Calculated properties

We ran r²SCAN on YMg2Ga9 [P4/mmm] and found that its shortest Ga–Ga distance is 2.87 Å, its shortest Mg–Ga bond length is 2.89 Å and its shortest Y–Ga bond length is 2.95 Å.

We ran r²SCAN+U on CeB2O4F [No. 61] and found that its shortest B–O bond length is 1.32 Å and its shortest Ce–F bond length is 2.34 Å.

When Hf2TaBi [No. 123] is calculated with r²SCAN, the shortest Hf–Ta bond length is 3.00 Å and the shortest Hf–Bi bond length is 3.08 Å.

We ran r²SCAN on Au4InSb2 [No. 2] and found that its shortest Au–Sb bond length is 2.70 Å and its shortest Au–In bond length is 2.76 Å.

When Ba2Ag4SnGe3 [P-4m2] is calculated with r²SCAN, the shortest Ag–Ge bond length is 2.65 Å, the shortest Ag–Sn bond length is 2.80 Å and the shortest Ba–Ge bond length is 3.53 Å.

We ran r²SCAN on Y3Ni2Al7 [No. 166] and found that its shortest Ni–Al bond length is 2.44 Å, its shortest Al–Al distance is 2.68 Å, its shortest Y–Ni bond length is 3.14 Å and its shortest Y–Al bond length is 3.19 Å.

We ran r²SCAN on Ti3Sn [No. 59] and found that its shortest Ti–Ti distance is 2.83 Å and its shortest Ti–Sn bond length is 2.88 Å.

When CuPd5Se8 [No. 216] is calculated with r²SCAN, the shortest Cu–Se bond length is 2.41 Å and the shortest Pd–Se bond length is 2.47 Å.

When RaCoO2Br [No. 63] is calculated with r²SCAN+U, the shortest Co–O bond length is 1.84 Å, the shortest Ra–O bond length is 2.82 Å and the shortest Ra–Br bond length is 3.39 Å.

We ran r²SCAN+rVV10 on BaGa2Sb2 [R-3m] and found that its shortest Ga–Ga distance is 2.43 Å, its shortest Ga–Sb bond length is 2.73 Å and its shortest Ba–Sb bond length is 3.47 Å.

We ran r²SCAN on cubic inverse Heusler Mn2RhSn and found that its shortest Mn–Mn distance is 2.74 Å, its shortest Mn–Rh bond length is 2.74 Å and its shortest Mn–Sn bond length is 2.74 Å.

We ran r²SCAN on SrCaMg [P4/nmm] and found that its shortest Ca–Mg bond length is 3.47 Å and its shortest Sr–Mg bond length is 3.69 Å.

When Sr2Pd4AlGe3 [No. 115] is calculated with r²SCAN, the shortest Pd–Ge bond length is 2.53 Å, the shortest Pd–Al bond length is 2.56 Å and the shortest Sr–Pd bond length is 3.33 Å.

We ran r²SCAN on Mg16PdAl12 [No. 8] and found that its shortest Pd–Al bond length is 2.60 Å, its shortest Al–Al distance is 2.64 Å, its shortest Mg–Pd bond length is 2.79 Å, its shortest Mg–Al bond length is 2.83 Å and its shortest Mg–Mg distance is 2.97 Å.

We ran r²SCAN on NiPSe [No. 14] and found that its shortest Ni–P bond length is 2.27 Å and its shortest P–Se bond length is 2.33 Å.

We ran r²SCAN+rVV10 on AgBi4Te7 [No. 164] and found that its shortest Ag–Te bond length is 2.96 Å and its shortest Bi–Te bond length is 3.05 Å.

We ran r²SCAN on CaYAsS [No. 160] and found that its shortest Y–As bond length is 2.83 Å, its shortest Y–S bond length is 2.88 Å and its shortest Ca–S bond length is 2.93 Å.

We ran r²SCAN on Au14InSb [Amm2] and found that its shortest Au–In bond length is 2.84 Å, its shortest Au–Au distance is 2.85 Å and its shortest Au–Sb bond length is 2.87 Å.

When La3RhIn2Al3 [No. 189] is calculated with r²SCAN, the shortest Al–Al distance is 2.77 Å, the shortest Rh–Al bond length is 2.83 Å, the shortest La–Rh bond length is 2.90 Å and the shortest In–Al bond length is 3.01 Å.

When SiP [No. 160] is calculated with r²SCAN+rVV10, the shortest Si–P bond length is 2.26 Å.

We ran r²SCAN+rVV10 on Rb10O3Br4 [I4/mmm] and found that its shortest Rb–O bond length is 2.62 Å and its shortest Rb–Br bond length is 3.49 Å.

When K2WO2(P2O7) [C2/c] is calculated with r²SCAN, the shortest P–O bond length is 1.48 Å, the shortest W–O bond length is 1.72 Å and the shortest K–O bond length is 2.68 Å.

When Fe5Ni6Cu [No. 65] is calculated with r²SCAN, the shortest Fe–Ni bond length is 2.46 Å and the shortest Ni–Cu bond length is 2.48 Å.

When SrRh6SiP3 [No. 187] is calculated with r²SCAN, the shortest Rh–P bond length is 2.39 Å, the shortest Rh–Si bond length is 2.46 Å and the shortest Sr–P bond length is 2.99 Å.